Computed values

Compound	Symmetry	System	Theory	Remark	Result
AlN(0001), with three F for every four top Al atoms	-	surface F atom (bonded to Al, and to W of the adsorbate; level with the adsorbate-free surface's top heavy atom) beside intact adsorbed WF6, coverage 1.00 per nm²	r²SCAN on r²SCAN+rVV10 geometries	the slab has an unscreened polarization field; a bond of the surface opens	Bader charge of F (ground state) -0.78 e; Bader charge of F (with the core hole, counting its charge) -0.04 e
c-silicon	-	nearest-neighbor F(i)–O(i) pair, μ_tot(q = 0) = 1 μB, μ_tot(q = -1) = 0 μB, q = 0 in a metastable atomic configuration	DD-r²SCAN	one charge is never the lowest (negative U); such barriers missed their lab check, and real ones can be far lower	classical capture barrier from the configuration-coordinate curves (electron capture at charge 0) 0.13 eV
amorphous In-Ga-Zn oxide (In:Ga:Zn = 1:1:4)	-	O atom (bonded to 1 In, 1 Ga and 2 Zn at 1.85 to 2.09 Å), defect-free, quenched sample 6	HSE06 on r²SCAN geometries	such values missed their lab check; a learned potential made the glass	quadrupole coupling C_Q of ¹⁷O 2.42 MHz
ZnO (zinc oxide)	-	zinc-site technetium, charge +2, spin 1/2, about Cs symmetry, nucleus: Tc with 5 O at 1.84 to 2.15 Å, part of the defect and with the most spin	r²SCAN on HSE06 geometries	not checked against measurements; the ground state is unsure; the sign means little, as η is near 1	quadrupole coupling eQVzz/h of ⁹⁹Tc 64.3 MHz
isolated F atom on a suspended pristine bilayer of hexagonal SiO2	-	-	rev-vdW-DF2 on r²SCAN+rVV10 geometries	barely checked against measurements	binding energy (at its deepest site, against the free atom, positive if bound) 1.18 eV; energy relative to ½ F2 (at its deepest site) 0.00 eV
V_O near the interfaces of a ZrO2/SiO2 bilayer on Si(001)	-	0.4 Å into the amorphous SiO2 from interface 3, the second interface of SiO2 with ZrO2, at a site bonded to 1 Si + 2 Zr, Fermi level at the VBM of Si, against O2 molecules	DFT-HSE06	one site in one model; not converged with the cell's size; not checked against measurements	formation energy (charge +1) 6.41 eV
alpha-Al2O3	R-3c	C on O's site next to La on Al's site, charge -1, spin 1/2, about C1 symmetry, nucleus: Al with 5 O at 1.88 to 2.06 Å and 1 C at 1.89 Å, 1.89 Å from the atom with the most spin	PBEsol on HSE06 geometries	the isotropic part lacks core polarization	isotropic ²⁷Al hyperfine coupling a -33.6 MHz; axial ²⁷Al hyperfine coupling b (A∥ = a + 2b) 1.92 MHz
bare Ta(110) surface	-	F atom (bonded to 3 Ta of the surface) of reacted SiF4 (split into F3Si (on Ta) and F (on Ta)), θ = 0.81 nm⁻²	RPBE ΔSCF on r²SCAN+rVV10 geometries	its lab check passed, but had no case like this; other products may be lower	core-level F 1s binding energy (from the Fermi level, calibrated to one measured line) 685.33 eV
Pd at the Σ7 (111) twist grain boundary in fcc Cu	-	substituting on the most compressed Cu site, one solute atom per 1.16 nm²	DFT-r2SCAN	this method missed its lab check	segregation energy from a substitutional site in bulk Cu (negative if bound) 0.03 eV
rutile GeO2	P42/mnm	Cr on Ge's site, net spin 1 μB at charge +1 and 2 μB at charge 0	HISS	a lower electronic state was found; such values missed their lab check	vertical emission energy if radiative (electron capture at charge +1) 3.96 eV; vertical photoionization energy (hole release from charge +1) 1.07 eV
fluorite calcium fluoride	-	O(F) center, total spin moment of 1 μB in the +2 charge state and 0 μB in the +1 charge state	DFT-r2SCAN	one charge would lose its carrier to a band; from an extrapolated curve; such values missed their lab check	relaxation energy (charge +2, from the geometry of charge +1) 2.04 eV; Huang Rhys factor (charge +2, from the geometry of charge +1) 64
cubic gallium arsenide	-	Ir(i) center, ground-state structure at each charge state q	DFT-r2SCAN	-	lowest principal value of the elastic dipole (positive if it expands the crystal) (charge 0) 5.5 eV; middle principal value of the elastic dipole (positive if it expands the crystal) (charge 0) 7.3 eV; highest principal value of the elastic dipole (positive if it expands the crystal) (charge 0) 12.4 eV
α-cristobalite SiO2(101) surface with 4.9 single silanol groups per nm²	-	band of the antisymmetric C-H stretch of CH3 bonded to C (8 modes per cell) at the reacting site after the step O-SiMe3* + [AlMe2(OiPr)]2 → O-Al2Me3(OiPr)2* + SiMe4 (earlier: SiMe3(NMe2) binds at O-H and loses NMe2 as HNMe2), computational cell 1.6 nm² in area	rev-vdW-DF2	the product may have lower forms	mean length of the stretching bonds 1.102 Å
nickel monoaluminide	Pm-3m, #221	rearranged defect that started as H on the Al site	DFT-r2SCAN	a host atom left its site as it relaxed; another form has nearly the same energy	relaxation volume (216-site supercell) -3.5 Å³; distance from the defect atom to the nearest Ni atom 1.60 Å; distance from the H defect atom to the center of the site where it began 1.42 Å; Bader charge of the H defect atom -0.43 e
a single Na adatom on Al(111)	-	-	r²SCAN+rVV10	-	distance to the nearest Al atom (at its lowest site) 3.09 Å; height above the clean surface's outermost atom (at its lowest site) 2.65 Å; magnitude of its Hirshfeld spin moment (at its lowest site) 0.00 μB; energy in the hcp hollow less that in the fcc hollow -0.005 eV
β-gallium oxide	-	Cl(O) center, defect charge +1, O site with coordination number 3, local symmetry Cs	HSE06 at r²SCAN's lattice	-	bond length Cl-Ga (the shortest at the defect) 2.278 Å
HfZrO4	Pc	vacancy of Hf, net spin 1 μB at charge -3 and 0 μB at charge -4	DD-r²SCAN	one charge is never the lowest (negative U); such values missed their lab check	relaxation energy (charge -3, from the geometry of charge -4) 1.49 eV; Huang Rhys factor (charge -3, from the geometry of charge -4) 42; effective phonon energy (charge -3, along the -3/-4 configuration coordinate) 32 meV; relaxation energy (charge -4, from the geometry of charge -3) 1.75 eV; Huang Rhys factor (charge -4, from the geometry of charge -3) 47; effective phonon energy (charge -4, along the -3/-4 configuration coordinate) 34 meV
monoclinic ZrO2	P21/c	Ga on Zr's site next to Ga on Zr's site, charge -1, spin 1/2, about C1 symmetry, nucleus: O with 1 Ga at 1.91 Å and 2 Zr at 2.10 to 2.13 Å, 2.77 Å from the atom with the most spin	DD-PBE0 on HSE06 geometries	this charge is never the stable one	isotropic ¹⁷O hyperfine coupling a -2.94 MHz; axial ¹⁷O hyperfine coupling b (A∥ = a + 2b) -3.48 MHz; quadrupole coupling eQVzz/h of ¹⁷O -3.46 MHz; net spin on the atom (in its Voronoi cell) 0.017 electrons
amorphous InZnO_x (In/Zn = 1/2)	-	O atom (bonded to 2 In and 2 Zn; 3.61 Å from the defect) at an O vacancy (charge 0; the missing O was bonded to 2 In and 2 Zn; nearest metals Zn at 1.7 Å, In at 2.1 Å, In at 2.1 Å, Zn at 2.7 Å and Zn at 3.3 Å)	DFT-r2SCAN	such values missed their lab check; a learned potential made the glass; it may ionize in a larger cell	quadrupole coupling C_Q of ¹⁷O 2.35 MHz; field-gradient asymmetry η 0.83
(0001) surface of GaN with three quarters of the topmost gallium atoms capped by NH2 and the remainder by NH3	-	etch step *Ga + *NH2 + HI(g) → *Ga-I + NH3(g) (HI turning NH2 into NH3), periodic surface cell, 1.05 nm² in area	ωB97M-V//r²SCAN+rVV10	not checked against measurements; a higher saddle may lie on the way; the polar slab has an unscreened field; the saddle covers only a later part of the step; the saddle may be that of another motion	activation barrier (from the start of the path) 1.08 eV; transition-state energy (relative to the separated reactants) 0.06 eV
the aqueous oxidation of the Si-Si bond of Si(SiH3)(OH)2-SiH3 (a cluster model of silicon) by Cl2	-	3 further explicit waters, etchant at 1 mol/L, one-step oxidation	PBE0-D3(BJ)/SMD//B3LYP-D4	this method missed its lab check	Gibbs energy barrier at 25 °C (largest rise from the reactants or any minimum reached first) 48.0 kJ/mol; log10 of the Eyring rate per bond in s⁻¹ (25 °C, 1 mol/L of etchant) 4.4
amorphous InGaZnO_x (In/Ga/Zn molar ratio 1/4/1)	-	Ga atom (bonded to 5 O; 2.30 Å from the defect) at an O vacancy holding two H (charge +2; as one H on metal and a hydroxyl; the missing O was bonded to 2 Ga and 1 Zn; nearest metals Ga at 1.8 Å, Ga at 1.9 Å, Zn at 2.6 Å, Ga at 2.9 Å and Ga at 3.7 Å)	HSE06 on r²SCAN geometries	such values missed their lab check; a learned potential made the glass	quadrupole coupling C_Q of ⁷¹Ga 10.7 MHz
reactant adduct in the vapor-phase protolysis step Ir(CH3O)F5 + CH3OH → Ir(CH3O)2F4 + HF	-	quartet spin state	ωB97X-D3(BJ)	-	entropy at 298 K and 1 bar relative to the separated reactants -153.6 J/(mol K); total Hirshfeld charge on the first reactant's atoms -0.39 e; net spin population on the first reactant's atoms 2.00
solid Re(C5H4I)(CO)3 (C5H4I has SMILES Ic1cc[cH-]c1)	-	crystal of discrete molecules, P212121, 4 f.u. per primitive cell	r²SCAN+rVV10//rev-vdW-DF2	the same calculation in rev-vdW-DF2 missed its lab check on differences between like compounds; melting and decomposition are ignored; a very soft mode may overstate the entropy and pressure	log10 of the vapor pressure in Pa (25 °C) -1.9; log10 of the vapor pressure in Pa (75 °C) 0.7; log10 of the vapor pressure in Pa (125 °C) 2.6; sublimation temperature at a vapor pressure of 1 Torr 384 K